a-HfO2 (6.7 OH/nm²), reaction O-H* + HfI4 → O-HfI3* + HI at a full inhibitor layer of acetylacetone (enol) (bound by Hacac + OH* → C5H7O2* + H2O; 3.3 per nm²), less one molecule per cell,, 1.19 nm² surface unit cell, gas-phase pressure of 10 Pa / transition-state theory on rev-vdW-DF2//r2SCAN+rVV10 (remark: not checked against measurements; an unconfirmed saddle; one patch of a glass that a learned potential made; with estimated vibrations) / Arrhenius activation energy of the reaction from the adsorbed state (250 °C): 1.12 eV / log10 of the rate constant of the reaction from the adsorbed state in s⁻¹ (250 °C): 2.3 / log10 of the reverse rate constant in s⁻¹ (250 °C): -1.5 / log10 of the reaction probability per collision (250 °C): -6.9
clean Ru(0001), reaction HfCp2Cl2 → Hf(C5H5)2Cl* + Cl* (HfCp2Cl2 = dichlorobis(cyclopentadienyl)hafnium) at a full inhibitor layer of bis(dimethylamino)dimethylsilane (bound by SiMe2(NMe2)2 → SiC6H17N2* + ½ H2; 1.9 per nm²), less one molecule per cell,, 1.57 nm² surface unit cell, gas-phase pressure of 10 Pa / transition-state theory on r2SCAN+rVV10 (remark: not checked against measurements; from a constrained structure, not a true saddle; with estimated vibrations) / Arrhenius activation energy of the reaction from the adsorbed state (250 °C): 0.51 eV / log10 of the prefactor of the reaction from the adsorbed state in s⁻¹ (250 °C): 13.1 / log10 of the rate constant of the reaction from the adsorbed state in s⁻¹ (250 °C): 8.2 / log10 of the reverse rate constant in s⁻¹ (250 °C): 8.1 / log10 of the forward rate per site in s⁻¹, ignoring the reverse reaction (250 °C): 4.1
a-Al2O3 (7.2 OH/nm²), reaction O-H* + WOCl4 → O-WOCl3* + HCl, 1.11 nm² surface unit cell, gas-phase pressure of 10 Pa / transition-state theory on optB88-vdW//r2SCAN+rVV10 (remark: r2SCAN+rVV10 missed its lab check on sticking probabilities; a higher saddle may lie on the way; includes a surface proton's move; one patch of a glass that a learned potential made; other bonds change too; the slab has a lower form) / Arrhenius activation energy of the reaction from the adsorbed state (250 °C): 0.26 eV / log10 of the rate constant of the reaction from the adsorbed state in s⁻¹ (250 °C): 10.8
amorphous Si3N4, surface groups: 4.3 NH2/nm² + 4.3 NH/nm², reaction NH2* + PhCOOH → C7H5O2* + NH3 (PhCOOH = benzoic acid), 1.16 nm² surface unit cell, gas-phase pressure of 10 Pa / transition-state theory on optB88-vdW//r2SCAN+rVV10 (remark: r2SCAN+rVV10 missed its lab check on sticking probabilities; its edge-sharing tetrahedra may be unusually reactive; one patch of a glass that a learned potential made; the slab has a lower form) / Arrhenius activation energy of the reaction from the adsorbed state (250 °C): 0.92 eV / log10 of the rate constant of the reaction from the adsorbed state in s⁻¹ (250 °C): 4.0 / log10 of the reverse rate constant in s⁻¹ (250 °C): 4.4 / log10 of the reaction probability per collision (250 °C): -2.6
a-SiO2 (4.1 OH/nm²), reaction O-H* + Hf(OtBu)4 → O-Hf(OtBu)3* + tBuOH (Hf(OtBu)4 = tetrakis(tert-butoxo)hafnium) at a full inhibitor layer of (dimethylamino)trimethylsilane (bound by SiMe3(NMe2) + H* → SiC3H9* + C2H7N; 2.8 per nm²), 1.45 nm² surface unit cell, gas-phase pressure of 10 Pa / transition-state theory on HSE06-D3(BJ)//r2SCAN+rVV10 (remark: not checked against measurements; from a constrained structure, not a true saddle; one patch of a glass that a learned potential made; the slab has a lower form; with estimated vibrations) / Arrhenius activation energy of the reaction from the adsorbed state (250 °C): 2.46 eV / log10 of the rate constant of the reaction from the adsorbed state in s⁻¹ (250 °C): -14.9 / log10 of the reaction probability per collision (250 °C): -28.2
a-Ta2O5 (4.7 OH/nm²), reaction C4H9S* + H2 → BuSH + H* at a full inhibitor layer of butanethiol (bound by BuSH + OH* → C4H9S* + H2O; 3.1 per nm²), 1.27 nm² surface unit cell, gas-phase pressure of 10 Pa / transition-state theory on HSE06-D3(BJ)//r2SCAN+rVV10 (remark: r2SCAN+rVV10 missed its lab check on layers' densities and losses; one patch of a glass that a learned potential made; the slab has a lower form) / Arrhenius activation energy of the reaction from the adsorbed state (250 °C): 1.17 eV / log10 of the rate constant of the reaction from the adsorbed state in s⁻¹ (250 °C): -0.3 / log10 of the reverse rate constant in s⁻¹ (250 °C): 8.7 / Arrhenius activation energy of desorption of the gaseous product (250 °C): 0.77 eV / log10 of the rate constant of desorption of the gaseous product in s⁻¹ (250 °C): 10.5 / log10 of the reaction probability per collision (250 °C): -14.3
TiN(111) covered by a complete O layer continuing the N sublattice, with H on one third of the O atoms, reaction O-H* + MoCl5 → O-MoCl4* + HCl at a full inhibitor layer of trimethoxy(propyl)silane (bound by Si(nPr)(OMe)3 + H* → SiC5H13O2* + CH4O; 1.8 per nm²), 1.62 nm² surface unit cell, gas-phase pressure of 10 Pa / transition-state theory on optB88-vdW//r2SCAN+rVV10 (remark: not checked against measurements; each molecule is taken to wait as the bound ion; from a constrained structure, not a true saddle; the adsorbed precursor is ionized, so this holds only at about one per cell; with estimated vibrations) / Arrhenius activation energy of the reaction from the adsorbed state (400 °C): 0.84 eV / log10 of the rate constant of the reaction from the adsorbed state in s⁻¹ (400 °C): 7.1
clean Cu(111), reaction Ru(EtCp)2 → C14H17Ru* + H* (by C-H scission; Ru(EtCp)2 = bis(ethylcyclopentadienyl)ruthenium) at a full inhibitor layer of aniline (bound by aniline → C6H6N* + ½ H2; 5.4 per nm²), less one molecule per cell,, 1.48 nm² surface unit cell, gas-phase pressure of 10 Pa / transition-state theory on r2SCAN+rVV10 (remark: not checked against measurements; with estimated vibrations) / Arrhenius activation energy of the reaction from the adsorbed state (250 °C): 2.02 eV / log10 of the prefactor of the reaction from the adsorbed state in s⁻¹ (250 °C): 13.9 / log10 of the rate constant of the reaction from the adsorbed state in s⁻¹ (250 °C): -5.6 / log10 of the reverse rate constant in s⁻¹ (250 °C): 9.3 / log10 of the reaction probability per collision (250 °C): -18.4